DFT results

r2SCAN+rVV10 run on wurtzite MgTe, (20-21)-oriented surface (remark: perhaps lowered by a distortion) finished: surface energy γ = 0.58 J/m^2
r2SCAN+rVV10 run on sodium scandium tin oxide (NaScSnO₄) (#26) finished: average volume per atom = 11.8 Å3/atom
DFT (PBEsol) run on praseodymium palladium oxide (PrPd₂O₄) (#88), wavelength: 633, thickness: 10 finished: CIELAB b* = -10, C* = 11, integrated solar absorptance A_sol of an optically flat surface = 70 %, T_vis (daylight, 10 nm thick film) = 66 %, spectral bandwidth of optical hyperbolicity = 0.24 eV, reflectance contrast between polarisations at 633 nm = 9 points
r2SCAN meta-GGA run on Na₅Pd₂Tl₅ intermetallic (#166), (10-11)-oriented surface (remark: perhaps lowered by a distortion) finished: surface energy γ = 0.44 J/m^2
r2SCAN meta-GGA run on Sr3Sc4O9 (R3) finished: G = 63 GPa, Young's modulus (Y) = 163 GPa
r2SCAN meta-GGA run on Na₂SO₃ (#147), (10-12)-oriented surface finished: surface energy γ = 0.43 J/m^2
r2SCANh run on Ca₃Zn₃Te₂O₁₂ (#230) finished: electronic part of the relative permittivity (ε_el) = 3.44, frequency of the lowest Γ-point optical mode = 85 1/cm, highest zone-centre vibrational frequency including the LO shift = 781 1/cm
derived from AMSET without the carriers' screening of phonons (r2SCAN's bands fitted to HSE06's, with spin-orbit coupling), and from the phonons' Boltzmann equation (r2SCAN+rVV10) run on cesium lanthanum telluride (CsLaTe₂) (#166) finished: maximum p-type thermoelectric figure of merit at 600 K (κ_L scaled from 300 K) = 0.125
r2SCAN meta-GGA run on AlThSbO₆ (#149) finished: aa component of the lattice thermal conductivity tensor at 300 K (BTE with r2SCAN force constants) = 11.39 W/(m K), κ_lat,b (300 K, BTE, r2SCAN) = 11.39 W/(m K), r2SCAN BTE lattice thermal conductivity along c at 300 K = 11.32 W/(m K), MFP below which phonons contribute 50% of κ_lat at 300 K (r²SCAN, BTE) = 51.6 nm, isotope-pure κ_ph at T = 300 K, averaged over directions (BTE, r2SCAN) = 11.39 W/(m K), fractional four-phonon contribution to the inverse lifetime of heat-carrying phonons at 300 K from Boltzmann transport theory at the r2SCAN level = 2.6 %
r2SCAN meta-GGA run on vanadium indium carbide (V₈InC₄) (#12) finished: G = 96 GPa, Young's modulus (Y) = 250 GPa
r2SCAN+rVV10 run on willemite-type Zn₂GeO₄ finished: G = 28 GPa, Young's modulus (Y) = 78 GPa
r2SCAN+rVV10 run on Sb3Te2S2 (C2/m), (10-1) surface finished: surface energy γ = 0.14 J/m^2
r2SCAN meta-GGA run on Zr₁₂Tl₃Sn intermetallic (#47) (remark: the magnetic order is undecided) finished: largest local moment = 0.16 μ_B, net magnetization = 0.05 T, absolute DOS spin polarization at E_F = 27 %, ferromagnetic stabilization energy relative to the lowest competing magnetic order = 1 meV per magnetic atom
r2SCAN meta-GGA run on Sc₁₂Co₅Al intermetallic (#71) finished: spectral bandwidth of optical hyperbolicity = 0.00 eV, C* = 2, CIELAB L* = 80, a* (+ red, − green) = -1, CIELAB b* = 2, minimum principal-axis plasma energy ħω_p,min = 0.93 eV
TASK run on barium cadmium selenide (BaCdSe₂) (#62) finished: computed electronic band gap = 2.50 eV
r2SCAN meta-GGA run on Sr₂AgIn₃ intermetallic (#156) finished: redness minus yellowness (a* − b*) = -10.9
r2SCANh run on ZnAlAsSe (R3m) finished: computed minimum direct band gap = 2.55 eV, crystal density = 4.50 g/cm^3, energy relative to competing phases = 3 meV atom⁻¹
r2SCAN meta-GGA run on gamma-TiAl (#123) finished: G = 77 GPa, Young's modulus (Y) = 189 GPa; vs measured: TiAl (γ, P4/mmm): shear modulus = 75.7 GPa (298 K), Young's modulus = 175 GPa
r2SCAN meta-GGA run on NiPt2 (Pnma) finished: middle principal plasma frequency normalised by the highest = 0.91, integrated solar absorptance A_sol of an optically flat surface = 26 %, T_vis (daylight, 200 nm thick film) = 0.00 %, plasmonic quality factor −ε_1/ε_2 at 555 nm = 0.74, optical reflectance for 555 nm light = 71 %, reflectance contrast between polarisations at 555 nm = 5 points
r2SCAN+U run on Ni4O(PO4)2 (P21/c) finished: average volume per atom = 10.4 Å3/atom
r2SCAN+U+rVV10 run on MoO(PO₄) (#85) finished: G = 56 GPa, Young's modulus (Y) = 131 GPa
r2SCAN meta-GGA run on La₄O₄Se₃ (#38) finished: crystal density = 6.10 g/cm^3, energy relative to competing phases = -37 meV atom⁻¹, E_coh = 6.28 eV per atom; vs measured: density = 6.19 g/cm³ (single crystal, directly measured density)
r2SCAN meta-GGA run on barium niobium oxide (BaNb₄O₁₀) (#1) (remark: without scattering by electrons) finished: aa component of the lattice thermal conductivity tensor at 300 K (BTE with r2SCAN force constants) = 5.90 W/(m K), κ_lat,b (300 K, BTE, r2SCAN) = 5.71 W/(m K), r2SCAN BTE lattice thermal conductivity along c at 300 K = 3.39 W/(m K), isotope-pure κ_ph at T = 300 K, averaged over directions (BTE, r2SCAN) = 5.04 W/(m K), lattice thermal conductivity along the most conductive direction at 300 K (BTE, r2SCAN) = 7.37 W/(m K)
r2SCAN meta-GGA run on Sc12Ni5In (Immm) finished: E_form = -0.37 eV per atom